| formula | symmetry | functional | result | measured |
|---|---|---|---|---|
| tetragonal HgGa₂SnAs₄ | I4̄, tetragonal | r²SCAN+rVV10 | shear modulus 35 GPa; Young's modulus 89 GPa | - |
| orthorhombic FeCo₂B | Cmcm, orthorhombic | DFT (r2SCAN) | shear modulus 125 GPa; Young's modulus 316 GPa | - |
| spinel MgTi₂S₄ | Fd3̄m, cubic | DFT (r2SCAN) | shear modulus 29 GPa; Young's modulus 77 GPa | - |
| K3Mg2Mn4Zn6P9 | C2/m | DFT (r2SCAN) | shear modulus 30 GPa; Young's modulus 74 GPa | - |
| orthorhombic VPd₅ | Cmmm, orthorhombic | DFT-PBEsol | shear modulus 79 GPa; Young's modulus 210 GPa | - |
| HoCoB5O10 | P21/c | r²SCAN+U | shear modulus 65 GPa; Young's modulus 171 GPa | - |
| trirutile CoTa₂O₆ | - | r²SCAN+U | shear modulus 91 GPa; Young's modulus 238 GPa | - |
| rhombohedral MoFe₂Ru₃ | R3̄m, rhombohedral | DFT (r2SCAN) | shear modulus 101 GPa; Young's modulus 265 GPa | - |
| CrVO3 | Ibca | r²SCAN+U | shear modulus 96 GPa; Young's modulus 251 GPa | - |
| rhombohedral LiYTeS | R3m, rhombohedral | r²SCAN+rVV10 | shear modulus 20 GPa; Young's modulus 52 GPa | - |
| triclinic NiCO₃·5H₂O | P1̄, triclinic | r²SCAN+rVV10 | shear modulus 17 GPa; Young's modulus 42 GPa | - |
| monoclinic CuMn(CO₃)₂ | P2₁/c, monoclinic | r²SCAN+U | shear modulus 46 GPa; Young's modulus 121 GPa | - |
| Cs2TlMnCl6 | Fm-3m | r²SCAN+rVV10 | shear modulus 12 GPa; Young's modulus 32 GPa | - |
| Na2FeRuO6 | P21/c | r²SCAN+U | shear modulus 73 GPa; Young's modulus 183 GPa | - |
| pyrochlore Y₂Mo₂O₇ | - | DFT (r2SCAN) | shear modulus 87 GPa; Young's modulus 227 GPa | - |
| Bi2UO6 | P-3m1 | DFT (r2SCAN) | shear modulus 54 GPa; Young's modulus 145 GPa | - |
| hexagonal Zr₄PtB₆ | P6̄m2, hexagonal | DFT (r2SCAN) | shear modulus 128.2 GPa; Young's modulus 321 GPa | - |
| rhombohedral CuFe₂S₄ | R3m, rhombohedral | DFT (r2SCAN) | shear modulus 53 GPa; Young's modulus 137 GPa | - |
| chalcopyrite LiInS₂ | I4̄2d, tetragonal | r²SCAN+rVV10 | shear modulus 17 GPa; Young's modulus 46 GPa | - |
| RhZn | Pm-3m | DFT (r2SCAN) | shear modulus 84 GPa; Young's modulus 220 GPa | - |
| trigonal Te₂SeO₉ | P3̄c1, trigonal | r²SCAN+rVV10 | shear modulus 128 GPa; Young's modulus 289 GPa | - |
| tetragonal CrOsO₄ | I4₁md, tetragonal | r²SCAN+U | shear modulus 87 GPa; Young's modulus 233 GPa | - |
| orthorhombic Hf₂Si | Pnma, orthorhombic | DFT (r2SCAN) | shear modulus 62 GPa; Young's modulus 161 GPa | - |
| tetragonal Mn₄Ir₃Al | I4̄m2, tetragonal | DFT (r2SCAN) | shear modulus 92 GPa; Young's modulus 235 GPa | - |
| trigonal Bi₂O₃ | P3₂, trigonal | DFT (r2SCAN) | shear modulus 12 GPa; Young's modulus 31 GPa | Bi2O3 (β (tetragonal)): Young's modulus = 90 GPa (490 nm film on fused quartz, (021) oriented, nanoindentation) |
| YThAu2InSn | P-4m2 | DFT (r2SCAN) | shear modulus 41 GPa; Young's modulus 106 GPa | - |
| cubic TlAgCd₆O₈ | Fm3̄m, cubic | DFT (r2SCAN) | shear modulus 39 GPa; Young's modulus 108 GPa | - |
| hexagonal Ni₁₁Ir | P6̄2m, hexagonal | DFT (r2SCAN) | shear modulus 89 GPa; Young's modulus 237 GPa | - |
| NiPd6In | Fm-3m | DFT (r2SCAN) | shear modulus 46 GPa; Young's modulus 126 GPa | - |
| monoclinic Li₂GaMoO₄ | P2/c, monoclinic | r²SCAN+U | shear modulus 66 GPa; Young's modulus 167 GPa | - |
| Cu3FeGaRh3O9 | P3m1 | r²SCAN+U | shear modulus 52 GPa | - |
| orthorhombic MnTh₂CN₂ | Immm, orthorhombic | DFT (r2SCAN) | shear modulus 108 GPa; Young's modulus 271 GPa | - |